Calculated properties

formula & space group & system & theory & remark & result \\
\hline
K$_{2}$GeSe$_{3}$ & P$\bar{1}$, #2 & Cl substituting for Se (site 1 of 3), on 1 of 18 sublattice sites & PBEsol & - & total magnetic moment per cell 1 Bohr magnetons; maximum spin magnetic moment on a single atom 0.186 Bohr magnetons \\
β-magnesium silicide & - & Cr substituting for Mg, on 1 of 32 sublattice sites & MACE-MPA-0 (machine-learned potential) & - & energy of substitution 1.1 eV \\
TaWSe$_{2}$Te$_{2}$ & P3m1, #156 & neutral Se antisite on the Te site (site 4 of 4), 36 atoms per supercell & HISS & - & density of states within about 0.4 eV of the Fermi energy 0.317 states/eV per atom \\
Ga$_{4}$N$_{2}$PAs & Amm2, #38 & Si substituting for As, on 1 of 6 sublattice sites & HSE06 & doubtful: it includes the strain energy of another functional's geometry & energy of substitution 1.6 eV \\
ordered Hf$_{0.5}$Zr$_{0.5}$SSe & - & Bi substituting for Zr in a sheet, 16.7% Bi-doped & r2SCAN & - & workfunction 6.5 eV \\
Ba$_{2}$GeSe$_{4}$ & P2$_{1}$/m, #11 & Sn substituting for Ge, on 1 of 4 sublattice sites & LDA & doubtful: it includes the strain energy of another functional's geometry & energy of substitution 0.1 eV \\
TaNb9 & P4/mmm & (110) surface, 6.9 Å film & PBEsol & doubtful & density of states within about 0.2 eV of the Fermi energy 1.360 states/eV per atom \\
LaW$_{2}$Si$_{2}$C & P4/mmm, #123 & Bi substituting for Si, on 1 of 8 sublattice sites & r2SCAN & - & density of states within about 0.4 eV of the Fermi energy 0.417 states/eV per atom \\
Y$_{3}$PS$_{2}$ (10$\bar{1}$0) & P$\bar{3}$m1, #164 & thickness t = 13.5 Å & MS-PBEl & - & density of states within about 0.2 eV of the Fermi energy 0.359 states/eV per atom \\
HfTiN$_{2}$Se & C2/m, #12 & - & r²SCAN+SOC & - & density of states within about 0.4 eV of the Fermi energy 0.078 states/eV per atom \\
Hf$_{2}$Rh$_{6}$C (111) & Fm$\bar{3}$m, #225 & thickness t = 9.2 Å & HSE12 & - & calculated energy gap 0.0 eV \\
Y$_{2}$Pd$_{2}$Ga$_{3}$ & C2/m, #12 & neutral Pd antisite on the Y site, 28-atom host supercell, chemical potentials taken from the elemental phases & PBEsol & - & energy of formation 1.4 eV \\